With ωB97M-V/SMD//B3LYP-D4 with no outer waters, we obtain for [Cu(C2H7NO)(H2O)2]⁺(aq) (T-shaped, singlet, ligand bound by 1 amine N, protonated at alcohol O; ligand, in any protonation state: ethanolamine) a Wiberg bond order of the Cu–N(amine) bond of 0.27, a lowest Cu–H2O bond order (Wiberg) of 0.05 and a largest Wiberg index between copper and any aqua ligand of 0.18.

Calculations on aqueous [Cu(CH5N)(H2O)3]⁺ (roughly seesaw, singlet, ligand bound by 1 amine N; ligand, in any protonation state: methylamine) with ωB97M-V/SMD//B3LYP-D4 with no outer waters yield a Wiberg bond order of the Cu–N(amine) bond of 0.24, a lowest Cu–H2O bond order (Wiberg) of 0.06 and a largest Wiberg index between copper and any aqua ligand of 0.15.

Calculations on [Cu(C3H5NO2S)(H2O)]⁻ in aqueous solution (distorted T-shaped, singlet, ligand bound by 1 amine N and 1 thiol S; ligand, in any protonation state: L-cysteinate) with ωB97M-V/SMD//B3LYP-D4 with no outer waters yield a Wiberg bond order of the Cu–N(amine) bond of 0.09, a Wiberg bond order from Cu to the ligand's thiol S of 0.39 and a WBI(Cu–OH₂) of 0.14.

With ωB97M-V/SMD//B3LYP-D4 with no outer waters, we obtain for [Cu(C3H6NO2)(H2O)]⁰(aq) (T-shaped, singlet, ligand bound by 1 amine N and 1 carboxyl O; ligand, in any protonation state: β-alaninate) a Wiberg bond order of the Cu–N(amine) bond of 0.26, a Wiberg bond index between Cu and the carboxyl O of the ligand of 0.07 and a WBI(Cu–OH₂) of 0.17.

With ωB97M-V/SMD//B3LYP-D4 with no outer waters, we obtain for [Cu(C2H7NO)(OH)(H2O)2]⁺(aq) (square pyramidal, doublet, ligand bound by 1 alcohol OH and 1 amine N, protonated at coordinated alcohol O; ligand, in any protonation state: ethanolamine) a Wiberg bond order of the Cu–N(amine) bond of 0.23, a Wiberg bond order from Cu to the ligand's alcohol OH of 0.15, a copper–hydroxo Wiberg bond order (WBO) of 0.33, a lowest Cu–H2O bond order (Wiberg) of 0.07 and a largest Wiberg index between copper and any aqua ligand of 0.15.

Calculations on [Cu(C5H7NO4)(H2O)]⁻ in aqueous solution (distorted T-shaped, singlet, ligand bound by 1 amine N and 1 carboxyl O; ligand, in any protonation state: L-glutamate) with ωB97M-V/SMD//B3LYP-D4 with no outer waters yield a Wiberg bond order of the Cu–N(amine) bond of 0.23, a Wiberg bond index between Cu and the carboxyl O of the ligand of 0.07 and a WBI(Cu–OH₂) of 0.18.